Simulation summary

PBEsol gives CaMgSi2P4 (No. 82) a length of lattice vector a of 6.311 Å, a unit-cell edge length c of 8.246 Å, a crystal density of 2.472 g/cm³, a mean distance to the closest neighbouring atom of 2.348 Å and a separation of the closest pair of atoms of 2.216 Å.
r²SCAN+rVV10 predicts that Hg-site Mn (Mn_Hg) in montroydite (HgO) (No. 62) (1 out of 16) has a length of lattice vector a of 6.714 Å, a b of 5.304 Å, a unit-cell edge length c of 3.488 Å, an average of the 2 shortest interatomic distances from the doping site of 1.871 Å and a change in average atomic volume of -3.128 %.
PBEsol gives La-site Gd (Gd_La) in La2Ni9Si (No. 65) (1 out of 6) a length of lattice vector a of 5.018 Å, a b of 8.299 Å, a unit-cell edge length c of 7.854 Å, an average of the 18 shortest interatomic distances from the doping site of 3.017 Å and a change in average atomic volume of -0.709 %.
r²SCAN predicts that Co substituting for Rh in Mg4IrRhSn2 (P-6m2) (1 in 4) has a length of lattice vector a of 4.523 Å, a unit-cell edge length c of 8.597 Å, an average of the 11 shortest interatomic distances from the doping site of 2.844 Å and a change in average atomic volume of -0.677 %.
r²SCAN predicts that Sc2NiAs (No. 38) has a length of lattice vector a of 3.836 Å, a b of 3.705 Å, a unit-cell edge length c of 9.938 Å, a crystal density of 5.256 g/cm³, a mean distance to the closest neighbouring atom of 2.596 Å and a separation of the closest pair of atoms of 2.485 Å.
r²SCAN+rVV10 predicts that TaW3S5Te3 (No. 6) has a length of lattice vector a of 5.748 Å, a b of 3.313 Å and a unit-cell edge length c of 13.37 Å.
r²SCAN gives Si-site P (P_Si) (site 6 of 8) in SnGeSi4 (No. 156) (P doping level: 12.5%) a length of lattice vector a of 3.972 Å, a unit-cell edge length c of 19.82 Å, an average of the 4 shortest interatomic distances from the doping site of 2.502 Å and a change in average atomic volume of -0.958 %.
r²SCAN gives RhNiP (No. 129) a length of lattice vector a of 3.491 Å, a unit-cell edge length c of 5.831 Å, a crystal density of 8.998 g/cm³, a mean distance to the closest neighbouring atom of 2.251 Å and a separation of the closest pair of atoms of 2.244 Å.
PBEsol predicts that AuSbS2 (P-1) has a length of lattice vector a of 4.295 Å, a b of 8.844 Å and a unit-cell edge length c of 11.08 Å.
r²SCAN gives Ti-site Zr (Zr_Ti) in ordered Hf0.75Ti0.25As (No. 156) (1 out of 4) a length of lattice vector a of 3.771 Å, a unit-cell edge length c of 12.59 Å, an average of the 6 shortest interatomic distances from the doping site of 2.692 Å and a change in average atomic volume of 1.101 %.
PBEsol predicts that Ni-site Cu (Cu_Ni) in RuCo2NiAl4 (No. 5) (1 out of 4) has a length of lattice vector a of 5.787 Å, a b of 11.32 Å, a unit-cell edge length c of 2.924 Å, an average of the 14 shortest interatomic distances from the doping site of 2.681 Å and a change in average atomic volume of 0.563 %.
r²SCAN predicts that WMn2 (No. 227) has a length of lattice vector a of 6.630 Å.
r²SCAN predicts that Ba-site Sr (Sr_Ba) (12-fold site) in tI32-BaGe3 (1 out of 8) has a length of lattice vector a of 7.776 Å, a unit-cell edge length c of 12.85 Å, an average of the 12 shortest interatomic distances from the doping site of 3.396 Å and a change in average atomic volume of -0.738 %.
In experiments on BN (P63/mmc), a = 2.504, c = 6.674 Å (hexagonal, graphite-like) and the density is 2.25 g/cm³ (hexagonal, theoretical). r²SCAN+rVV10 gives h-BN (No. 194) a length of lattice vector a of 2.502 Å, a unit-cell edge length c of 6.460 Å, a crystal density of 2.353 g/cm³, a mean distance to the closest neighbouring atom of 1.445 Å and an average distance between N and its 3 nearest neighbours of 1.445 Å.
r²SCAN gives Y6ScInN8 (No. 10) a length of lattice vector a of 5.928 Å, a b of 3.416 Å, a unit-cell edge length c of 11.24 Å and a cell angle beta (conventional cell) of 99.86 deg.
r²SCAN predicts that Al-site Zr (Zr_Al) (6-fold site) in Cu2Al3 (No. 164) (1 out of 27) has a length of lattice vector a of 4.142 Å, a unit-cell edge length c of 4.991 Å, an average of the 6 shortest interatomic distances from the doping site of 2.647 Å and a change in average atomic volume of 1.926 %.